DFT results

Crystal & Space group & System & Functional & Remark & Result \\
\hline
triclinic SiGeO₄ & P1, triclinic & - & DFT (PBEsol) & - & volume 13.2 Å^3/atom \\
cubic Al₃Fe₅ & Im3̄m, cubic & - & PBEsol+SOC & - & net magnetic moment μ 0.90 μB/atom \\
Na2LiAu3C6 & R32 & - & r2SCAN meta-GGA & - & volume 19.3 Å^3/atom \\
trigonal Zn₆RuCa₂ & P3̄m1, trigonal & - & r2SCAN meta-GGA & - & bulk resistivity at room temperature 38.1 micro-ohm cm \\
monoclinic SnZnPb₂Se₄ & P2/m, monoclinic & - & MACE-MPA-0 (machine-learned potential) & - & G_Hill 14.13 GPa; isotropic Young's modulus in the Voigt–Reuss–Hill (VRH) scheme 38.78 GPa; VRH Poisson's ratio 0.372; polycrystalline longitudinal sound velocity 3.119 km/s; transverse wave speed cT in a polycrystalline solid 1.406 km/s; elastic Debye temperature θD 158.2 K \\
orthorhombic FeTiB₂ & Amm2, orthorhombic & - & HSE06 hybrid DFT & - & heat of formation -0.59 eV atom⁻¹ \\
rhombohedral AlIn₅Sb₆ & R3, rhombohedral & - & PBE0 & - & calculated lowest direct bandgap 1.191 eV \\
tetragonal ZnAu₄Li₃ & P4/mmm, tetragonal & - & r2SCAN meta-GGA & - & near-Fermi-level density of states (DOS, window half-width ≈ 0.2 eV) 0.246 states/eV per atom \\
Cu5In & C2/m & -3% biaxial strain in the (001) plane & r2SCAN meta-GGA & without LO-TO splitting & ω_max(Γ) 243 1/cm \\
CaAl2S4 & Cccm & - & r2SCAN meta-GGA & - & volume 22.0 Å^3/atom \\
Ta4ZnGeC2 & P-6m2 & - & HSE06 hybrid DFT & doubtful: it includes the strain energy of another functional's geometry & heat of formation -0.53 eV atom⁻¹ \\
tetragonal MoSrF₆ & I4/m, tetragonal & -2% uniaxial strain along [110] & r2SCAN meta-GGA & doubtful: two programs disagree under PBEsol & shortest Sr–neighbor distance in the first coordination shell 2.377 Å; mean strain normal to the load axis -0.606 % \\